First-principles data

CsNO (Amm2)
functional: DFT (LDA)
isotropic aggregate V_S: 1.561 km/s
Debye characteristic temperature from elastic data: 195.6 K